Computed values

CaNiO3 [R-3c], (11-20) surface, 5.3 Å film by r²SCAN+rVV10 => ionization potential 5.96 eV